Simulation summary

[DFT (PBEsol)] Si(100)-(2×1) with the dangling bond of each dimer atom saturated by H, band of the bend of CH bonded to two C and Ru (mixed with the C-C stretch of CH bonded to two C and Ru; the 2nd highest in wavenumber of 5 such; 2 modes per cell) at the reacting site after the step Si-H* + Ru(EtCp)(dmpd) → Si-Ru(EtCp)* + Hdmpd (dmpd = 2,4-dimethylpentadienyl), 1.2 nm² supercell (remark: the product may have lower forms): intensity-weighted mean harmonic frequency = 1183 cm⁻¹
[DFT (PBEsol)] amorphous SiO2 with 4.1 OH per nm², band of the symmetric N-C stretch of CH3 bonded to N (one mode per cell) at the reacting site after the step O-H* + O-Hf(C5H5)(NMe2)2* → (O)2Hf(C5H5)(NMe2)* + HNMe2 (earlier: HfCp(NMe2)3 binds at O-H and loses NMe2 as HNMe2), 1.5 nm² cell (remark: such values missed their lab check in r2SCAN+rVV10; one small patch, and a learned potential made the glass; the product may have lower forms): harmonic frequency ω = 923 cm⁻¹
[r2SCAN+rVV10] hydroxylated monoclinic HfO2(-111) with terminal and bridging OH densities of 2.3 and 2.3 nm⁻² respectively, loss peak (mostly the O-H stretch of hydrogen-bonded OH bonded to two Hf) in the infrared difference spectrum (after less before, reacting groups only, field normal to the surface, 20 cm-1 line width) of the step OH* + MeSO3H → O3SMe* + H2O, 1.3 nm² supercell (remark: such values missed their lab check in r2SCAN+rVV10; the product may have lower forms): harmonic frequency ω = 3112 cm⁻¹
[PBEsol at r2SCAN's lattice] hafnium zirconate (Pc, #7), (N(O) + La(Zr)) complex, polar orthorhombic phase, Hf and Zr in alternate (001) planes, charge +2, at a 3-fold site of O, C1 symmetry, local vibrational mode: the only one (remark: its lab check passed, but had no case like this): harmonic frequency ω = 935 cm⁻¹
[r2SCAN+rVV10] bare Mo(110), band of the symmetric Mo-N stretch of N bonded to two C and two Mo (mixed with the motion of the slab's own bonds; one mode per cell) at the reacting site before the step NMe2* → MeN=CH2* + H* (earlier: NMe2 is adsorbed alone), 1.1 nm² cell (remark: such values missed their lab check in r2SCAN+rVV10): harmonic frequency ω = 317 cm⁻¹, harmonic frequency of the deuterated isotopologue (D replacing H) = 293 cm⁻¹
[rev-vdW-DF2] fluorinated wurtzite ZnO(10-10), with 11.9 F per nm², band of the antisymmetric Zn-F stretch of F bonded to three Zn (mixed with the skeletal bend at Zn bonded to four F and O; skeletal bend at Zn bonded to two F and two O; 10 modes per cell), 1.3 nm² supercell (remark: such values missed their lab check in r2SCAN+rVV10; less sure, as it couples to atoms that were held): intensity-weighted mean harmonic frequency = 355 cm⁻¹
[r2SCAN+rVV10] clean Al(111) surface, band of the symmetric Mo-C stretch of C bonded to Mo and O (one mode per cell) at the reacting site after the step Mo(CO)6 → Mo(CO)5* + CO*, 1.1 nm² supercell (remark: such values missed their lab check in r2SCAN+rVV10; the product may have lower forms): harmonic frequency ω = 457 cm⁻¹
[RPBE at r2SCAN's lattice] A-lanthanum(III) oxide, (V(O) + N(O)) complex, charge 0, at a 4-fold site of O and a 6-fold site of O, Cs symmetry, local vibrational mode: the only one (remark: its lab check passed, but had no case like this; may lie within the host's longitudinal optical band): harmonic frequency ω = 554 cm⁻¹
[HSE06 at r2SCAN's lattice] 4H-carborundum, (O(i) + Ti(Si)) complex, 4H polytype, charge +1, Cs symmetry, local vibrational mode: the 2nd highest of 2, mostly of atoms other than the defect's O (remark: may lie within the host's longitudinal optical band): harmonic frequency ω = 974 cm⁻¹
[r2SCAN meta-GGA] α-quartz germanium oxide, Si(Ge) defect, charge 0, C2 symmetry, local vibrational mode: the 6th highest of 10, in a phonon gap (remark: its lab check passed, but had no case like this): harmonic frequency ω = 661 cm⁻¹, harmonic LVM frequency ω with ³⁰Si instead of ²⁸Si as the defect Si atom = 654 cm⁻¹
[r2SCAN meta-GGA] gallium monophosphide, (Si(Ga) + N(P)) complex, charge -1, Cs symmetry, local vibrational mode: the 2nd highest of 8: harmonic frequency ω = 580 cm⁻¹, ω_harm (64-site cell, 1 k-point) = 580 cm⁻¹, harmonic wavenumber after ¹⁴N → ¹⁵N isotopic substitution at the defect N atom = 563 cm⁻¹
[DFT (PBEsol)] a-InGaZnO4 surface at a coverage of 6.9 OH/nm², band of the O-H stretch of weakly hydrogen-bonded OH bonded to Ga (one mode per cell) at the reacting site before the step O-H* + TiCl4 → O-TiCl3* + HCl, 1.2 nm² supercell (remark: such values missed their lab check in r2SCAN+rVV10; one small patch, and a learned potential made the glass): harmonic frequency ω = 3478 cm⁻¹
[r2SCAN meta-GGA] CuAu-I ordered InGaAs2 (P-4m2, #115), (H(i) + H(i)) complex, In and Ga in alternate (001) planes (the real alloy is mostly random), charge 0, Cs symmetry, local vibrational mode: the 4th highest of 4, mainly a rattling of the whole H2 molecule: harmonic frequency ω = 607 cm⁻¹, ω_harm (H → D at both defect H sites) = 434 cm⁻¹
[r2SCAN+rVV10] clean Ir(111) surface, band of the twist of CH2 bonded to C and Ir (mixed with the bend of CH bonded to two C, Ir and Pt; one mode per cell) at the reacting site after the step Pt(MeCp)Me3 → C9H15Pt* + H* (Pt(MeCp)Me3 dissociates at a C-H bond of the ring's methyl), 1.0 nm² supercell (remark: such values missed their lab check in r2SCAN+rVV10; the product may have lower forms): harmonic frequency ω = 1016 cm⁻¹, harmonic frequency of the deuterated isotopologue (D replacing H) = 770 cm⁻¹
[rev-vdW-DF2] β-Si3N4(0001) with 6.0 NH2 and 6.0 NH per nm², band of the Si-N stretch of NH2 bonded to Si (2 modes per cell) at the reacting site after the step N-H* + SiPh(OMe)3 → N-SiPh(OMe)2* + MeOH, 1.5 nm² cell (remark: such values missed their lab check in r2SCAN+rVV10; the product may have lower forms): intensity-weighted mean harmonic frequency = 816 cm⁻¹
[RPBE at r2SCAN's lattice] cubic diamond (carbon), (C(i) + Sn(C)) complex, charge -1, Cs symmetry, local vibrational mode: the highest of 5 found about its light atoms, mainly a stretch of C-C (remark: the defect has a further local mode, which wasn't calculated): harmonic frequency ω = 1837 cm⁻¹
[PBEsol at r2SCAN's lattice] gallium mononitride, (Be(i) + In(Ga)) complex, charge +2, Cs symmetry, local vibrational mode: the 3rd highest of 5, in a phonon gap (remark: its lab check passed, but had no case like this): harmonic frequency ω = 472 cm⁻¹
[r2SCAN+rVV10] Ru(0001), with a quarter layer of O in hcp hollows (2×2), band of the Ru-C stretch of CH3 bonded to Ru (one mode per cell) at the reacting site after the step InMe3 → InMe2* + Me*, 1.0 nm² cell (remark: such values missed their lab check in r2SCAN+rVV10; the product may have lower forms): harmonic frequency ω = 461 cm⁻¹, harmonic frequency of the deuterated isotopologue (D replacing H) = 425 cm⁻¹
[r2SCAN+rVV10] Ge(100)-(2×1), with one H on each dimer atom, gain peak (mostly the umbrella of CH3 bonded to C) in the infrared difference spectrum (after less before, reacting groups only, field normal to the surface, 20 cm-1 line width) of the step Ge-H* + Hf(NEtMe)4 → Ge-NEtMe* + HfH(NEtMe)3, 1.3 nm² cell (remark: the product may have lower forms): harmonic frequency ω = 1384 cm⁻¹